Gd2Ni2GeSi in P-6m2; PET-OMat-S (machine-learned potential); bulk modulus 88 GPa
TaNi in P4/nmm, no. 129, (001) biaxial strain, ε_∥ = +1.5%, ε_⊥ = 0; mBEEF; DOS near E_F (about ±0.2 eV) 0.543 states/eV per atom; mean magnitude of the group velocity on the Fermi surface 4.522 10⁵ m/s; strain energy E_s 8.853 meV atom⁻¹; direction-averaged in-plane stress σ_ip (positive for tension) 6.360 GPa
GaAl6BN8 in P-4m2, no. 115, ε_biax = +2% in the (001) plane; TM; calculated band gap 2.93 eV
wurtzite GaAs in P6_3mc, no. 186, ε_biax = +3% in the (11-20) plane; PET-OMAD-S+D3(BJ) (machine-learned potential); minimum optical phonon frequency ω_min at the Γ point (imaginary modes negative) 55.58 1/cm
MgYAu2Zn2 in P-3m1, no. 164; PET-OMAD-S (machine-learned potential); C44 30.56 GPa; isotropic Poisson ratio (VRH) 0.325; aggregate compressional wave velocity V_P 3.739 km/s; S-wave velocity of the polycrystalline material 1.902 km/s; Debye temperature derived from elastic moduli 240.3 K
RbKS in F-43m; DFT (r2SCAN) (remark: doubtful); hole eff. mass (directional harmonic avg.) 3.022 m_e
LuScIn2N4 in Cmmm, no. 65; DFT (PBEsol); bulk modulus 186 GPa
Mg3CuZn2 in P4/mmm, no. 123; vdW-DF3-opt2; DOS near E_F (about ±0.2 eV) 0.310 states/eV per atom
HfSe2Cl2 in P-1, no. 2; r²SCAN+D3(BJ); E_f -1.53 eV atom⁻¹
Na2BeGeSe4 in I-4, no. 82; hybrid DFT (HSE06); calculated band gap 2.95 eV
TiTaWPt in P4mm; DFT (PBEsol); Debye temperature derived from elastic moduli 280.1 K
Ta3InB in Pm-3m, no. 221; hybrid DFT (HSE06); V/N 16.8 Å³/atom